## Zr₅Pb₃Te (zirconium lead telluride) (P6₃/mcm)
DFT-r2SCAN results
lattice constant a: 8.844 Å
lattice constant c: 6.190 Å

## In6Ga2P3As5 (P1), neutral In vacancy (site 5 of 6), 32-atom cell, from the pure elements
r2SCAN+D4 results
remark: doubtful: it includes the strain energy of another functional's geometry
formation energy: 4.23 eV

## TaMoSi₂C₄(112̄0) slab (P3m1), d_slab = 4.7 Å
r2SCAN+SOC results
work function: 4.78 eV

## intermetallic AgCuAl₄(112̄0) slab (P3m1), d_slab = 7.1 Å
DFT-HSE06 results
remark: doubtful
work function: 4.07 eV

## Nb₂PdSi₂ (niobium palladium silicide) (P4/mbm), (100) slab, d_slab = 12.8 Å
vdW-DF2 results
work function: 4.11 eV

## orthorhombic silicon diarsenide (Pbam), 2D slab, number of layers: 3
r2SCAN+D4 results
ionization potential: 5.32 eV

## ordered HfTa₀.₅Nb₁.₅C₃ (P3̄m1), neutral Nb vacancy (site 1 of 2), supercell size: 36 atoms
DFT-HSE06 results
density of states within about 0.4 eV of the Fermi level: 0.215 states/eV per atom

## SrCuGaN (P4/nmm), (100) surface, 7.5 Å film
DFT-r2SCAN results
surface energy: 1.00 J/m²